compound & space group & system & functional & remark & result \\
\hline
4H-SiC & - & substitutional indium impurity at the carbon site, polytype 4H, C h-site, defect charge +1, spin 2S = 2, no carrier-phonon scattering, N_def = 1×10²⁰ cm⁻³ & HSE06 (partly with r²SCAN force constants) + T-matrix and Boltzmann transport & the same calculation in r2SCAN missed its lab check on dopants that give free carriers; leaves out scattering by the defect's spin or reorientation; from a small supercell, whose images affect the defect strongly & average inverse relaxation time for phonon-defect scattering at 2 THz (mass term only) 1.2 ns⁻¹; average inverse relaxation time for phonon-defect scattering at 3 THz (mass term only) 9.6 ns⁻¹; average inverse relaxation time for phonon-defect scattering at 4 THz (mass term only) 66 ns⁻¹; average inverse relaxation time for phonon-defect scattering at 6 THz (mass term only) 320 ns⁻¹; average inverse relaxation time for phonon-defect scattering at 8 THz (mass term only) 81 ns⁻¹; average inverse relaxation time for phonon-defect scattering at 12 THz (mass term only) 74 ns⁻¹ \\
release of one mole of ReC5O5 gas from 1/2 mol of crystalline Re2(CO)10 & - & C2/c phase, molecular solid, 2 formula units in each primitive cell & r²SCAN-D4//rev-vdW-DF2 & the same calculation in rev-vdW-DF2 missed its lab check on differences between like compounds & energy of sublimation in the static-lattice approximation 158.8 kJ/mol; heat of sublimation at 298 K 152.8 kJ/mol \\
bare Ru(0001) & - & reaction MoO2Cl2 → MoO2Cl* + Cl* at a full inhibitor layer of aniline (bound by aniline → C6H6N* + ½ H2; 1.9 per nm²), less one molecule per cell,, 1.57 nm² cell & rev-vdW-DF2//r²SCAN+rVV10 & not checked against measurements & reaction energy to the adsorbed products, relative to the separated reactants -3.44 eV \\
amorphous InGaZnO_x (In/Ga/Zn molar ratio 1/3/2) & - & O atom (bonded to 1 In and 2 Ga; 2.12 Å from the defect) at interstitial H (charge +1; as a hydroxyl; nearest metals Zn at 2.4 Å, In at 2.5 Å, In at 2.8 Å, Ga at 2.9 Å and Zn at 2.9 Å) & LAK on r²SCAN geometries & such values missed their lab check; a learned potential made the glass & C_Q(¹⁷O) 4.04 MHz \\
the reaction HI* → H* + I* on Rh(111) precovered with 6.0 I per nm² & - & 1.01 nm² cell & harmonic transition-state theory on RPBE//rev-vdW-DF2 & the saddle is mainly another motion than the bond's breaking; the reactant is unbound in this method, so this means little & lg(k_fwd/s⁻¹) at 200 °C 11.0; lg(k_fwd/s⁻¹) at 300 °C 11.4; lg(k_fwd/s⁻¹) at 400 °C 11.7 \\
pseudomorphic Co/Cu(111) & - & θ = 3 ML & r²SCAN+rVV10 & - & E_vac − E_F 5.11 eV; minimum first-layer–substrate Cu distance 2.53 Å; Bader atomic charge averaged over the first layer 0.04 e; top-layer spin magnetic moment per atom (Hirshfeld, absolute value) 1.86 μB; d-band center of the top layer relative to the Fermi level -1.76 eV \\
aqueous conversion of [Ce(H2PO4)(H2O)8]³⁺ (tricapped trigonal prismatic, singlet, ligand bound by 1 phosphoryl O, protonated at phosphoryl O ×2) to [Ce(H2PO4)(H2O)7]³⁺ (square antiprismatic, singlet, ligand bound by 1 phosphoryl O, protonated at phosphoryl O ×2) & - & balanced by liquid water; ligand, in any protonation state: phosphate & ωB97M-V/SMD//B3LYP-D4 with no outer waters & not checked against measurements & change in standard Gibbs free energy at 25 °C -2.2 kJ/mol \\
gas-phase dissociative ionization e⁻ + InMe(iPr) → In(iPr)⁺ + CH3 + 2 e⁻ & - & - & B2GP-PLYP-D3(BJ)//ωB97X-D3(BJ) & not checked against measurements & 0 K thermochemical threshold energy 7.62 eV \\
chlorine substituting for oxygen in amorphous indium gallium oxide with In:Ga = 1:1 & - & site: O, original bonds: O–Ga 1.84 Å, O–Ga 1.84 Å, O–In 2.18 Å & r2SCAN meta-GGA & a learned potential made the glass; not checked against measurements; one site in one model & O-vacancy filling reaction energy vs. ½Cl2 (q_empty = 0, q_filled = +1, E_F at CBM, favorable below zero) -2.14 eV; O-vacancy filling reaction energy vs. ½Cl2 (q_empty = +2, q_filled = +1, E_F at CBM, favorable below zero) -1.64 eV \\
gaseous Ru(PF3)3 & - & - & ωB97M(2)//PBE0-D3(BJ) & a ground state's spin is unsure & relative energy of the triplet state (singlet = 0) 22.5 kJ/mol \\
HfF4(100) & - & reaction Hf(OCH3)3* + F* + Si(CH3)3(OCH3)(g) → Hf(OCH3)4* + SiF(CH3)3(g) at a top Hf atom (originally bonded to 6 F), 1.52 nm² cell & rev-vdW-DF2//r²SCAN+rVV10 & not checked against measurements; a state may be metastable & reaction energy of ligand uptake 0.06 eV \\
gaseous TaMeCl⁺ & - & triplet, cation of: chloro(methyl)tantalum & r²SCAN-D4//ωB97X-D3(BJ) & the singlet is spin-contaminated, so the true gap is probably about twice this & E(singlet) − E(triplet) 0.15 eV \\
quartz (SiO2) & P3221 & substitutional boron impurity at the silicon site, charge state -1, C2 symmetry & RPBE at r²SCAN's lattice & - & interatomic distance d_B–O from the defect B, averaged over 4 adjacent O atoms 1.485 Å \\
Br atom transfer from adsorbed SiBr3I to the Si-terminated TaSi2(10-12) surface, leaving SiBr2I* & - & - & rev-vdW-DF2 & - & transition-state Br–Si bond length for the bond being broken 2.55 Å; ν_imag of the transition state (magnitude, slab frozen) 48 cm^-1; net atomic Bader charges summed over the adsorbate in the transition state -0.39 e; ZPE correction to E_a,fwd -0.02 eV \\
RuAl & Pm-3m & freestanding NW (wire axis ∥ [111], D = 1.33 nm), 54-atom Al27Ru27 repeat unit & r2SCAN meta-GGA & - & broken-bond fraction of the ideal bulk-truncated structure (bulk bonds ≤ 3.1 Å) 19 %; undercoordinated atom fraction (as cut, before relaxation) 56 % \\
a-InGaZnO4 (low density, 5.53 g/cc) & - & O atom (bonded to 2 In and 1 Ga at 1.87 to 2.01 Å), quenched structure 5, no defects & r2SCAN meta-GGA & such values missed their lab check; a learned potential made the glass & C_Q(¹⁷O) 5.26 MHz; η_Q 0.38 \\
gas-phase reaction ReCl(CO)5 → Re(CO)5 + Cl & - & - & a collision-limit estimate on PBE0-D3(BJ) & not checked against measurements & upper limit of log10 k∞ (k∞ in s⁻¹) at 200 °C -20.8; upper limit of log10 k∞ (k∞ in s⁻¹) at 300 °C -14.2; upper limit of log10 k∞ (k∞ in s⁻¹) at 400 °C -9.6 \\
gaseous MoCl2Br & - & name: bromodichloromolybdenum & binary-encounter-Bethe (BEB) theory on Hartree-Fock orbitals with an ωB97M-V threshold & not checked against measurements; Hartree-Fock's electronic state may differ from DFT's & k_ion (Maxwellian electrons, k_BT = 2 eV) 2.7e-16 m³/s; k_ion (Maxwellian electrons, k_BT = 3 eV) 2.5e-15 m³/s; k_ion (Maxwellian electrons, k_BT = 5 eV) 1.8e-14 m³/s; k_ion (Maxwellian electrons, k_BT = 10 eV) 9.8e-14 m³/s \\
wurtzite AlN co-doped with Mg (16.7% of cation sites) and Hf (16.7% of cation sites) & - & (0001) film, ε_xx = ε_yy = +2%, single SQS cell (Al32Mg8Hf8N48) & r²SCAN+rVV10 & not checked against measurements & lattice parameter a 3.301 Å; lattice constant c 4.915 Å \\
reaction N2* → 2 N* on Hf/N-terminated HfN(100) & - & - & RPBE//rev-vdW-DF2 & not checked against measurements; the program warned about an electronic state & reaction energy for separately adsorbed reactants and products 1.56 eV \\
single interstitial Ta atom in a-MoN & - & largest-void insertion with ionic relaxation, mean of the per-site values & PBEsol on r²SCAN geometries & not checked against measurements; a learned potential made the glass & heat of solution relative to bulk Ta -1.76 eV \\
nonpolar o-phase (Pbcn) ZrO2 (001) film with 5 layers of metal ions and vacuum on both sides & - & Miller indices referred to a 5.0 × 5.6 × 5.2 Å cell, clean surface & r²SCAN+rVV10 & not checked against measurements; the Pbcn crystal isn't quite a minimum & mean cation–O bond length for 2-coordinate O on the lower-vacuum-level side 1.98 Å; average Bader charge of 2-fold cation-coordinated oxygen at the lower-vacuum-level surface -1.28 e; mean cation–O bond length for 3-coordinate O on the lower-vacuum-level side 2.16 Å; average Bader charge of 3-fold cation-coordinated oxygen at the lower-vacuum-level surface -1.38 e \\
Au & Fm-3m & [100] tensile deformation with full transverse and shear relaxation & r2SCAN meta-GGA & past the first instability in r2SCAN & relative change in volume ΔV/V_0 under 25% tensile strain 9.1 %; relative change in volume ΔV/V_0 under 27.5% tensile strain 10.6 %; relative change in volume ΔV/V_0 under 30% tensile strain 12.2 %; relative change in volume ΔV/V_0 under 32.5% tensile strain 13.8 %; relative change in volume ΔV/V_0 under 35% tensile strain 15.4 %; relative change in volume ΔV/V_0 under 37.5% tensile strain 17.1 % \\
gaseous BiCl2(NEtMe) & - & - & PBE0-D3(BJ) & - & shortest Bi-Cl bond length (center to ligand) 2.439 Å; r_max(Bi–Cl), central atom to ligand 2.475 Å; r(Bi-N) between the central atom and the ligand 2.110 Å; IAO net atomic charge on the central bismuth atom 1.13 e; q_Bader(Bi), central atom 1.53 e \\